Calculated properties

compound  functional  remark  lowest optical phonon frequency at Γ (imaginary shown as negative) [cm^-1]
β-Co2As2O7  PBEsol  doubtful: it relaxed to a cell whose proportions differ from the given one's by over 8%  -78.71